Computed values

Within r²SCAN, the neutral Si_i defect in 6R-calcium disilicide in R-3m (24-atom simulation cell) is found to have a largest shift of a host atom of 2.085 Å. SnGe2SiO8 in Pmmn was studied in SCAN, where its hole mass (harmonic mean over directions) equals 1.351 m_e. Within GGA-PBE, Al4P3N in P-43m is found to have a bulk modulus of 97 GPa. A neutral B vacancy (site 1 of 2) in ScVB4 in Pmmm (24-atom cell, from the pure elements) was studied in LDA (remark: doubtful: it includes the strain energy of another functional's geometry), where its formation energy equals 3.58 eV.